First-principles data

amorphous multicomponent oxide with In, Ga and Zn cations in a mole ratio of 2:3:1, O atom (bonded to 2 In and 2 Ga; 3.00 Å from the defect) at interstitial H (charge -1; as H on metal; nearest metals In at 1.7 Å, In at 3.0 Å, Ga at 3.1 Å, Ga at 3.3 Å and Ga at 3.6 Å)
functional: r2SCAN meta-GGA
remark: not checked against measurements; a learned potential made the glass; usually not the lowest form at this charge; without the cell's charged background, about 0.2 eV higher per unit of positive charge; with the core hole its sign may differ
O 1s binding energy shift in the initial-state approximation, relative to the O mean in the pristine film: 0.20 eV
initial-state O 1s core-level binding energy shift relative to the same atom in the defect-free structure: -0.25 eV

Si(100)-(2×1) slab with one NH2 at the same end of every dimer in a row and one H at the opposite end, F atom (bonded to Cl; accepting an H bond from N; one of 3 alike) of intact adsorbed ClF3, adsorbed at a surface density of 0.85 × 10¹⁴ per cm²
functional: r2SCAN ΔSCF on r2SCAN+rVV10 geometries
remark: not checked against measurements; at best metastable, as a reacted form is lower; less sure, as electrons probably drifted into a level that the hole pulls down
core-level F 1s binding-energy shift relative to F bonded to Cl in gaseous ClF3, a mean over 3 such atoms: -4.94 eV
screening contribution to the F 1s CLS with respect to F bonded to Cl in ClF3(g), averaged over 3 such reference atoms: -2.48 eV

Mo (molybdenum) (Im-3m), complex of substitutional W_Mo with off-centre F_Mo, supercell of 108 sites, pair distance 3.44 Å, ideal sites 2.73 Å apart, no shared host neighbours, F with 5 neighbouring Mo
functional: r2SCAN meta-GGA
relaxation volume change ΔV_rel on pairing: -0.1 Å3
greatest distance moved by a host atom: 0.08 angstrom
Bader charge on W: -0.12 e
minimum W-Mo distance: 2.72 angstrom
displacement of W from the ideal lattice site: 0.01 angstrom
Bader charge on F: -0.79 e

O_i near the a-ZrO2/a-Al2O3 interface, distance to interface 1 = 4.9 Å, in a-Al2O3, local coordination 2 Al + 1 O at q = +2, 4 Al at q = -2
functional: HSE06 hybrid DFT
remark: one site in one model; this method missed its lab check
17O isotropic hyperfine interaction at the main spin-bearing atom, charge state -1: -82.5 MHz

wurtzite AlN (P63mc), Hf on Al's site next to Zr on Al's site, charge 0, spin 1, about Cs symmetry, nucleus: Al with 4 N at 1.86 to 1.90 Å, 3.2 Å from the atom with the most spin, mean of 2 alike
functional: PBEsol on HSE06 geometries
remark: the ground state is unsure; the isotropic part lacks core polarization
²⁷Al isotropic hyperfine coupling constant: 2.95 MHz
²⁷Al dipolar hyperfine coupling b (A∥ = a_iso + 2b): 0.41 MHz

rearranged form of amorphous Si3N4 with F and NH, one impact of a neutral 25 eV Ne atom, incident along the normal, on a line that passes 1.77 Å from H 0.7 Å above the top and 1.30 Å from N at the top, slab at 0 K, depths below the host's highest atom, negative above it
functional: r2SCAN molecular dynamics
remark: one trajectory, not a mean; a learned potential made the glass
projectile kinetic energy Ek at time 26.5 fs: 3.68 eV
projectile kinetic energy Ek at time 36.4 fs: 5.45 eV
projectile kinetic energy Ek at time 53.6 fs: 6.08 eV
projectile kinetic energy Ek at time 70.6 fs: 5.83 eV
projectile kinetic energy Ek at time 88.8 fs: 5.39 eV
projectile kinetic energy Ek at time 106.4 fs: 5.66 eV

a single Ir adatom on Nb(100)
functional: DFT (PBEsol)
remark: the same calculation in r2SCAN+rVV10 missed its lab check on barriers
Ed (hopping, easiest direction): 2.091 eV
Ea for exchange with a surface atom: 1.405 eV

clean (10-10) surface of GaN, Si atom (bonded to 3 Cl and Si, and to N of the surface) of intact adsorbed Si2Cl6, adsorbed at a surface density of 1.01 × 10¹⁴ per cm²
functional: r2SCAN on r2SCAN+rVV10 geometries
remark: partly dissociated, with a bond stretched by over 18%; at best metastable, as a reacted form is lower
ground-state q_Bader(Si): 2.62 e
Si Bader charge (core-hole state, incl. hole charge): 1.62 e
number of electrons gained by the adsorbate on core-hole formation from Bader analysis, which overestimates the charge transfer: 0.44

amorphous Ga-Zn oxide (Ga:Zn = 2:1), Ga atom (bonded to 4 O; 3.64 Å from the defect) at an O vacancy with one H 2.8 Å away (charge -1; as H on metal; the missing O was bonded to 2 Ga and 1 Zn; the metals nearest to the vacant site are Ga at 1.5 Å, Ga at 1.5 Å, Zn at 2.6 Å, Ga at 3.5 Å and Zn at 3.5 Å)
functional: LAK on r2SCAN geometries
remark: such values missed their lab check; a learned potential made the glass; metals trap two of the electrons
⁷¹Ga quadrupole coupling constant (C_Q): 12.6 MHz

hexagonal lanthanum oxide, complex formed by silicon replacing lanthanum and aluminum replacing lanthanum (SiLa–AlLa), net charge -1 e
functional: r2SCAN meta-GGA
Bader effective charge of an individual La atom at a distance of 5.4 Å from the defect center: 2.08 e
Bader effective charge of an individual La atom at a distance of 5.7 Å from the defect center: 2.09 e

Pca2₁ ZrO2 with 6.25% La on cation sites, compensated by vacancies on 1.56% of O sites, film constrained in plane to the (111) net of the polar phase, biaxially strained by 0%, own lowest-energy orientation, alloy modeled by one Zr30La2O63 SQS
functional: r2SCAN meta-GGA
remark: not checked against measurements
relative energy (polar Pca2_1 film = 0): 0.0 meV per formula unit

reaction Cu(hfac)(cod)(g) + 11/2 O3(g) → Cu(s) + cod(g) + 5/4 CF4(g) + 15/4 CO2(g) + 11/2 O2(g) + HF(g), cod: 1,5-cyclooctadiene, hfac: hexafluoroacetylacetonate
functional: r2SCAN+rVV10//rev-vdW-DF2
remark: this method missed its lab check, putting depositions too far uphill
electronic contribution to the reaction energy: -22.23 eV
Gibbs free energy of reaction at 200 °C and 1 bar partial pressure of each gas: -26.47 eV
Gibbs free energy of reaction at 300 °C and 1 bar partial pressure of each gas: -27.35 eV
Gibbs free energy of reaction at 400 °C and 1 bar partial pressure of each gas: -28.20 eV

Hf-doped α-Ga2O3 (R-3c) with 6.25% of the Ga sites substituted (2.6×10²¹ cm⁻³), periodically repeated neutral dopants, lattice constants fixed at the undoped r2SCAN values, no SOC
functional: r2SCAN meta-GGA
remark: not checked against measurements
scattering potential of the dopant for conduction electrons (product of cell volume and r.m.s. matrix element, wave vector change 0.86 Å⁻¹, 1.91 eV from the band edge): 20 eV Å³

bulk solid phase of FeCl2 (C2/m), etch reaction FeCl2(s) + 2 CO(g) → FeCl2(CO)2(g)
functional: rev-vdW-DF2//r2SCAN+rVV10
remark: only r2SCAN+rVV10 has a lab check's verdict
overall reaction energy per atom removed: 0.02 eV

hydroxylated anatase TiO2 (001) facet with 4.7 singly coordinated OH groups per nm², Ti atom (in I2Ti; bonded to 2 I, and to 2 O of the surface) of the adsorbed product of the step O-H* + O-TiI3* → (O)2TiI2* + HI (earlier: TiI4 binds at O-H and loses I as HI), adsorbed at a surface density of 0.78 × 10¹⁴ per cm²
functional: r2SCAN on r2SCAN+rVV10 geometries
remark: the real surface's full reconstruction is left out; the product may have lower forms
ground-state q_Bader(Ti): 1.98 e
Ti Bader charge (core-hole state, incl. hole charge): 1.70 e
number of electrons gained by the adsorbate on core-hole formation from Bader analysis, which overestimates the charge transfer: 0.57

gaseous Mo(SiCl2I)I3
functional: ωB97X-D3(BJ)
dipole moment μ: 1.51 D